Calculations on Mg1 Mo3 S4 (space group P-1) with r²SCAN shifted to the HSE06 gap yield a refractive index at 589 nm in a direction 41° from the b axis of 4.13, a refractive index for 589 nm light polarised at an angle of 40° to the a-axis of 4.32 and a refractive index at 47° from [001] at a wavelength of 589 nm of 4.74. With r²SCAN shifted to the HSE06 gap, we obtain for KCuPdSe5 (space group P21/m) a refractive index for 589 nm light polarised at an angle of 24° to the a-axis of 3.67, a refractive index at 37° from [001] at a wavelength of 589 nm of 4.43 and a b-axis refractive index at 589 nm of 4.82. Calculations on Pd4 Sb4 Ti2 Zr1 (space group I-42m) with r²SCAN shifted to the HSE06 gap yield a refractive index at 589 nm (E ⊥ c) of 5.60 and a refractive index along the c axis at 589 nm of 4.79. With r²SCAN+U shifted to the HSE06 gap, we obtain for Sr3Co2WO9 (space group C2/m) a refractive index along the c axis at 589 nm of 2.41, a b-axis refractive index at 589 nm of 2.45 and a refractive index at 589 nm normal to the bc plane of 2.48. Calculations on C3HO6Tb (space group Pnma) with r²SCAN+rVV10 shifted to the HSE06 gap yield a n (E ∥ a, λ = 589 nm) of 1.72, a b-axis refractive index at 589 nm of 1.74 and a refractive index along the c axis at 589 nm of 1.72. Calculations on Li3Tb2YS6 (space group C2/m) with r²SCAN shifted to the HSE06 gap yield a refractive index along c* at a wavelength of 589 nm of 2.36, a n (E ∥ a, λ = 589 nm) of 2.48 and a b-axis refractive index at 589 nm of 2.48. With r²SCAN shifted to the HSE06 gap, we obtain for Ga1 Ge1 Li3 O5 (space group Pna21) a n (E ∥ a, λ = 589 nm) of 1.71, a b-axis refractive index at 589 nm of 1.70 and a refractive index along the c axis at 589 nm of 1.71. Calculations on C8H8CuN4NaO2Se4 (space group P21/c) with r²SCAN+rVV10 shifted to the HSE06 gap yield a refractive index for 589 nm light polarised at an angle of 18° to the a-axis of 1.67, a b-axis refractive index at 589 nm of 2.46 and a refractive index at 21° from [001] at a wavelength of 589 nm of 2.59. With r²SCAN+rVV10 shifted to the HSE06 gap, we obtain for KCaRhCl6 (space group P-31c) a refractive index at 589 nm (E ⊥ c) of 1.83 and a refractive index along the c axis at 589 nm of 1.81. With r²SCAN+rVV10 shifted to the HSE06 gap, we obtain for Ba2ScAlSe5 (space group Cmc21) a n (E ∥ a, λ = 589 nm) of 2.61, a b-axis refractive index at 589 nm of 2.55 and a refractive index along the c axis at 589 nm of 2.53. Calculations on Ba1 C2 N4 Zn1 (space group Pbca) with r²SCAN shifted to the HSE06 gap yield a n (E ∥ a, λ = 589 nm) of 1.91, a b-axis refractive index at 589 nm of 1.82 and a refractive index along the c axis at 589 nm of 2.00. Calculations on Ag2 Br2 Se1 Zn1 (space group Cmc21) with r²SCAN+rVV10 shifted to the HSE06 gap yield a n (E ∥ a, λ = 589 nm) of 2.24, a b-axis refractive index at 589 nm of 2.30 and a refractive index along the c axis at 589 nm of 2.35.